Simulation summary

DFT (r2SCAN) predicts that orthorhombic BaLuCuS3 (space group Cmcm) has a V/N of 22.6 Å³/atom.
r²SCAN+U predicts that triclinic La16Ni7SnIr8O48 (space group P-1) has a ΔH_f of -2.50 eV per atom.
DFT (r2SCAN) gives tetragonal Zr4Ni3As8 (space group P-4m2) an incompressibility of 134 GPa.
hybrid DFT (HSE06) predicts that chalcopyrite ZnSiP2 (space group I-42d) has a hole Fermi surface complexity factor (HSE06) of 1.1, a smallest principal hole effective mass (HSE06) of 0.42 m_0, a largest principal hole effective mass (HSE06) of 0.50 m_0, a minimum vertical separation between the two highest valence bands near the VBM (HSE06) of 0.07 eV, an assured HSE06 complexity factor for holes of 1.1 and an assured DOS mass m_d* for holes from HSE06 of 0.50 m_0.
r²SCAN+D4 predicts that Nb3WSe8 (space group Cm) has a ΔH_f of -0.91 eV per atom.
DFT (r2SCAN) gives rhombohedral Hf2TiN (space group R-3m) a total magnetic moment per atom of 0.00 μB per atom.
DFT (PBEsol) predicts that orthorhombic ZrPdAl (space group Amm2) has a V/N of 16.8 Å³/atom.
r²SCAN+rVV10 predicts that MnVTe3 (space group P21/m) has a V/N of 25.3 Å³/atom.